Calculated properties

Formula  Symmetry  System  Method  Onset of strong absorption (10 per μm) [eV]  Reflectance at 589 nm [%]  Refractive index at 589 nm  Refractive index at 193 nm  Extinction coefficient at 193 nm  measured
chalcopyrite AgGaSe2  I-42d  +3.38% shear strain between [001] and [110]  DFT (r2SCAN)  2.250  27.57  3.167  2.199  1.865  unstrained AgGaSe2 (chalcopyrite, I-42d): refractive index = 2.8